DFT results

hexagonal SnHf₄C₂Sb in P6̄m2 was studied in r2SCAN, where its band centre from the Fermi level (filled shells, C 2p) equals -3.91 eV, its electrons per atom (filled shells, Sb 5s) equals 1.5, its band centre from the Fermi level (filled shells, Sb 5s) equals -10.21 eV, its electrons per atom (filled shells, Sb 5p) equals 3.5 and its band centre from the Fermi level (filled shells, Sb 5p) equals -3.78 eV.

monoclinic La₆As₂Te₃S in C2/m was studied in r2SCAN+rVV10, where its band centre from the Fermi level (filled shells, S 3p) equals -4.68 eV.

Within r2SCAN+rVV10, CeAs in Fm-3m is found to have a band centre from the Fermi level (filled shells, As 4p) of -2.09 eV.

Sn4TeSe3 in Pm was studied in r2SCAN+rVV10, where its band centre from the Fermi level (filled shells, Te 5p) equals -3.40 eV, its electrons per atom (filled shells, Se 4p) equals 4.5 and its band centre from the Fermi level (filled shells, Se 4p) equals -3.65 eV.

Within r2SCAN+rVV10, hexagonal TaSn₂S₂ in P6₃/mmc is found to have a band centre from the Fermi level (filled shells, S 3p) of -3.54 eV.

Within r2SCAN, YSc2SnC in P4/mmm is found to have a band centre from the Fermi level (filled shells, Sn 5p) of -2.67 eV, an electrons per atom (filled shells, C 2p) of 3.5 and a band centre from the Fermi level (filled shells, C 2p) of -2.82 eV.

Cu3GeSeS3 in Cm was studied in r2SCAN, where its band centre from the Fermi level (filled shells, Se 4p) equals -3.49 eV, its electrons per atom (filled shells, S 3p) equals 4.7 and its band centre from the Fermi level (filled shells, S 3p) equals -4.07 eV.

Within r2SCAN+rVV10, monoclinic La₆As₅Se in C2/m is found to have a band centre from the Fermi level (filled shells, As 4p) of -2.27 eV, an electrons per atom (filled shells, Se 4p) of 4.5 and a band centre from the Fermi level (filled shells, Se 4p) of -3.91 eV.

FrEuZnTe3 in Cmcm was studied in r2SCAN+rVV10, where its band centre from the Fermi level (filled shells, Te 5s) equals -10.24 eV, its electrons per atom (filled shells, Te 5p) equals 4.7 and its band centre from the Fermi level (filled shells, Te 5p) equals -1.50 eV.

tetragonal La₄SbTe₇ in P4̄m2 was studied in r2SCAN+rVV10, where its band centre from the Fermi level (filled shells, Sb 5p) equals -2.59 eV, its electrons per atom (filled shells, Te 5s) equals 1.7, its band centre from the Fermi level (filled shells, Te 5s) equals -11.28 eV, its electrons per atom (filled shells, Te 5p) equals 4.3 and its band centre from the Fermi level (filled shells, Te 5p) equals -2.92 eV.

Within r2SCAN, rhombohedral Sn₂LiSeS₃ in R3̄m is found to have a band centre from the Fermi level (filled shells, S 3p) of -3.63 eV.

Y2Cr4Ga3C3 in C2/c was studied in r2SCAN, where its band centre from the Fermi level (filled shells, Ga 4p) equals -3.21 eV, its electrons per atom (filled shells, C 2p) equals 3.2 and its band centre from the Fermi level (filled shells, C 2p) equals -3.79 eV.

Within r2SCAN, orthorhombic Os₂GdCP in Cmcm is found to have a band centre from the Fermi level (filled shells, C 2p) of -5.01 eV, an electrons per atom (filled shells, P 3p) of 3.4 and a band centre from the Fermi level (filled shells, P 3p) of -5.86 eV.

Within r2SCAN, BaTiSeS2 in C2221 is found to have a band centre from the Fermi level (filled shells, S 3p) of -2.71 eV.

Within r2SCAN+rVV10, La3NbSb5 in P63/mcm is found to have a band centre from the Fermi level (filled shells, Sb 5s) of -9.43 eV, an electrons per atom (filled shells, Sb 5p) of 3.5 and a band centre from the Fermi level (filled shells, Sb 5p) of -2.71 eV.

tetragonal CoFeLaC₂ in I4̄m2 was studied in r2SCAN, where its band centre from the Fermi level (filled shells, Co 3d) equals -2.70 eV, its electrons per atom (filled shells, C 2p) equals 3.2 and its band centre from the Fermi level (filled shells, C 2p) equals -4.56 eV.

Within r2SCAN+rVV10, Y6Sb2PTe3 in C2/m is found to have a band centre from the Fermi level (filled shells, P 3p) of -3.46 eV, an electrons per atom (filled shells, Te 5s) of 1.6, a band centre from the Fermi level (filled shells, Te 5s) of -12.47 eV, an electrons per atom (filled shells, Te 5p) of 4.6 and a band centre from the Fermi level (filled shells, Te 5p) of -4.11 eV.

Within r2SCAN+rVV10, rhombohedral SnLa₈Sb₃Te₄ in R3̄m is found to have a band centre from the Fermi level (filled shells, Te 5s) of -12.00 eV, an electrons per atom (filled shells, Te 5p) of 4.4 and a band centre from the Fermi level (filled shells, Te 5p) of -3.77 eV.

Within r2SCAN+rVV10, Ce3MnBi5 in P63/mcm is found to have a band centre from the Fermi level (filled shells, Bi 6s) of -10.76 eV, an electrons per atom (filled shells, Bi 6p) of 3.5 and a band centre from the Fermi level (filled shells, Bi 6p) of -2.34 eV.

orthorhombic La₄As₃Se in Pmmm was studied in r2SCAN+rVV10, where its band centre from the Fermi level (filled shells, As 4p) equals -2.37 eV, its electrons per atom (filled shells, Se 4p) equals 4.5 and its band centre from the Fermi level (filled shells, Se 4p) equals -4.09 eV.

tetragonal InAg₂CaS₄ in I4̄2m was studied in r2SCAN, where its band centre from the Fermi level (filled shells, S 3p) equals -3.00 eV.

monoclinic Y₄P₂SeS in P2/m was studied in r2SCAN, where its band centre from the Fermi level (filled shells, S 3p) equals -5.03 eV.

monoclinic In₂Ba₂As₂P in C2/m was studied in r2SCAN+rVV10, where its band centre from the Fermi level (filled shells, As 4s) equals -9.95 eV, its electrons per atom (filled shells, As 4p) equals 4.2, its band centre from the Fermi level (filled shells, As 4p) equals -1.70 eV, its electrons per atom (filled shells, P 3p) equals 4.4 and its band centre from the Fermi level (filled shells, P 3p) equals -1.58 eV.

Within r2SCAN+rVV10, hexagonal Bi₄In₆Ba in P6̄m2 is found to have a band centre from the Fermi level (filled shells, Bi 6s) of -10.67 eV, an electrons per atom (filled shells, Bi 6p) of 3.4 and a band centre from the Fermi level (filled shells, Bi 6p) of -2.64 eV.